Calculated properties

C9H7BrN2O (space group P2_1/c) by r2SCAN+rVV10 -> abs(CQ) for Br 553 MHz, highest-frequency Br NQR line 277 MHz